First-principles data

At the r2SCAN level, the (10-10) surface plane of MgS3Sr2 [P-3m1, no. 164] (10.5 Å thick) shows an ionization energy of 4.52 eV.
According to PBEsol, BaCa4Pb3Te8 [I4/mmm, no. 139] has an average electron effective mass of 0.14 m₀.
At the r²SCAN+SOC level, the (010) surface plane of Ag2Al2Cu [Imm2, no. 44] (3.8 Å thick) (remark: doubtful) shows an electronic density of states near the Fermi level (within about 0.2 eV) of 0.331 states/eV per atom.
At the M08-SO level, a substitutional Au impurity at the Mg site (Au_Mg) in huanzalaite (MgO4W) (substitution level 1/4) (remark: doubtful) shows a total spin magnetic moment of the cell of 0.250 Bohr magnetons and a maximum local spin moment of 0.177 Bohr magnetons.